Computed values

Task: estimate the PET-OMat-S (machine-learned potential) result for Co4NiAl3 (R3m).
Answer: enthalpy of formation -0.06 eV atom⁻¹

Q: What does GGA-PBEsol give for the (001) face of tetragonal MgRh4Ge6 (#121) (9.0-Å-thick slab)?
A: The electron work function is 4.94 eV.

Q: What does r2SCAN+D4 give for a neutral vacant mercury site in orthorhombic Na2HgBr4 (#65) (28-site supercell, all Δμ = 0 relative to the elemental phases)?
A: The E_form is 3.52 eV.

Q: What does mBEEF give for neutral antisite rhodium on the nickel sublattice (site 2 of 2) in hexagonal FeRhNi6 (#187) (24-site supercell, all Δμ = 0 relative to the elemental phases) (remark: doubtful: it includes the strain energy of another functional's geometry)?
A: The E_form is 0.09 eV.